First-principles data

tetragonal CaPt4P2 in P42/mnm was studied in DFT (r2SCAN), where its ε2 at 0.5 eV excluding the intraband (Drude) term equals 77, its ε2 at 0.75 eV excluding the intraband (Drude) term equals 56, its ε2 at 1 eV excluding the intraband (Drude) term equals 32, its ε2 at 1.25 eV excluding the intraband (Drude) term equals 32, its ε2 at 1.5 eV excluding the intraband (Drude) term equals 23 and its ε2 at 2 eV excluding the intraband (Drude) term equals 18.
Ra2CaReO6 in Fm-3m was studied in DFT (r2SCAN), where its ε2 at 0.5 eV excluding the intraband (Drude) term equals 2.1, its ε2 at 0.75 eV excluding the intraband (Drude) term equals 0.26, its ε2 at 1 eV excluding the intraband (Drude) term equals 0.02, its ε2 at 1.25 eV excluding the intraband (Drude) term equals 0.00, its ε2 at 1.5 eV excluding the intraband (Drude) term equals 0.00 and its ε2 at 2 eV excluding the intraband (Drude) term equals 0.00.
Within DFT (r2SCAN), orthorhombic CaLa3Au2 in Pmc21 is found to have an ε2 at 0.5 eV excluding the intraband (Drude) term of 58, an ε2 at 0.75 eV excluding the intraband (Drude) term of 42, an ε2 at 1 eV excluding the intraband (Drude) term of 31, an ε2 at 1.25 eV excluding the intraband (Drude) term of 28, an ε2 at 1.5 eV excluding the intraband (Drude) term of 28 and an ε2 at 2 eV excluding the intraband (Drude) term of 16.
Within DFT (r2SCAN), orthorhombic Zr2TiNi2 in Immm is found to have an ε2 at 0.5 eV excluding the intraband (Drude) term of 105, an ε2 at 0.75 eV excluding the intraband (Drude) term of 66, an ε2 at 1 eV excluding the intraband (Drude) term of 43, an ε2 at 1.25 eV excluding the intraband (Drude) term of 35, an ε2 at 1.5 eV excluding the intraband (Drude) term of 28 and an ε2 at 2 eV excluding the intraband (Drude) term of 20.